Simulation summary

RPBE on rescaled r2SCAN geometries run on IrSi in Pnma, N trapped at a vacancy of Ir (remark: not checked against measurements) finished: log10 of the vacancy concentration per host atom required to trap 50% of the N at 100 °C = -22.2, log10 of the vacancy concentration per host atom required to trap 50% of the N at 400 °C = -12.5, log10 of the vacancy concentration per host atom required to trap 50% of the N at 800 °C = -8.0
r2SCAN+rVV10 on rescaled r2SCAN geometries run on AlOs in Pm-3m, V_Os–N complex (remark: not checked against measurements) finished: log10 of the vacancy concentration per host atom required to trap 50% of the N at 100 °C = -9.7, log10 of the vacancy concentration per host atom required to trap 50% of the N at 400 °C = -5.8, log10 of the vacancy concentration per host atom required to trap 50% of the N at 800 °C = -3.9
RPBE on rescaled r2SCAN geometries run on AlNi in Pm-3m, V_Al–N complex (remark: not checked against measurements; the lone vacancy reconstructs, with one Ni atom moved from its own site to a site of Al) finished: log10 of the vacancy concentration per host atom required to trap 50% of the N at 100 °C = -14.6, log10 of the vacancy concentration per host atom required to trap 50% of the N at 400 °C = -8.1, log10 of the vacancy concentration per host atom required to trap 50% of the N at 800 °C = -5.1
RPBE on rescaled r2SCAN geometries run on TiSi in Pnma, N trapped at a vacancy of Ti (remark: not checked against measurements) finished: log10 of the vacancy concentration per host atom required to trap 50% of the N at 100 °C = -7.9, log10 of the vacancy concentration per host atom required to trap 50% of the N at 400 °C = -4.4, log10 of the vacancy concentration per host atom required to trap 50% of the N at 800 °C = -2.8
r2SCAN run on TaC in Fm-3m, V_C–N complex (remark: not checked against measurements) finished: log10 of the vacancy concentration per host atom required to trap 50% of the N at 100 °C = -71.1, log10 of the vacancy concentration per host atom required to trap 50% of the N at 400 °C = -39.4, log10 of the vacancy concentration per host atom required to trap 50% of the N at 800 °C = -24.7
r2SCAN run on AlTi in P4/mmm, V_Al–N complex (remark: not checked against measurements; run without spin, though r2SCAN would give the crystal moments) finished: log10 of the vacancy concentration per host atom required to trap 50% of the N at 100 °C = -11.3, log10 of the vacancy concentration per host atom required to trap 50% of the N at 400 °C = -6.5, log10 of the vacancy concentration per host atom required to trap 50% of the N at 800 °C = -4.3
r2SCAN run on AlRh in Pm-3m, V_Al–N complex (remark: not checked against measurements) finished: log10 of the vacancy concentration per host atom required to trap 50% of the N at 100 °C = -2.9, log10 of the vacancy concentration per host atom required to trap 50% of the N at 400 °C = -1.9, log10 of the vacancy concentration per host atom required to trap 50% of the N at 800 °C = -1.5
r2SCAN+rVV10 on rescaled r2SCAN geometries run on RhSi in Pnma, V_Si–N complex (remark: not checked against measurements) finished: log10 of the vacancy concentration per host atom required to trap 50% of the N at 100 °C = -17.2, log10 of the vacancy concentration per host atom required to trap 50% of the N at 400 °C = -9.9, log10 of the vacancy concentration per host atom required to trap 50% of the N at 800 °C = -6.5
RPBE run on Co in Fm-3m, N trapped at a vacancy, ferromagnetic (remark: not checked against measurements) finished: log10 of the vacancy concentration per host atom required to trap 50% of the N at 100 °C = -6.5, log10 of the vacancy concentration per host atom required to trap 50% of the N at 400 °C = -3.9, log10 of the vacancy concentration per host atom required to trap 50% of the N at 800 °C = -2.8
r2SCAN run on NiSi in Pnma, V_Ni–N complex (remark: not checked against measurements) finished: log10 of the vacancy concentration per host atom required to trap 50% of the N at 100 °C = -27.0, log10 of the vacancy concentration per host atom required to trap 50% of the N at 400 °C = -15.1, log10 of the vacancy concentration per host atom required to trap 50% of the N at 800 °C = -9.6
RPBE on rescaled r2SCAN geometries run on Pt in Fm-3m, N trapped at a vacancy (remark: not checked against measurements; run without spin, though r2SCAN would give the crystal moments; a site further from the vacancy may bind it more) finished: log10 of the vacancy concentration per host atom required to trap 50% of the N at 100 °C = -2.1, log10 of the vacancy concentration per host atom required to trap 50% of the N at 400 °C = -1.7, log10 of the vacancy concentration per host atom required to trap 50% of the N at 800 °C = -1.5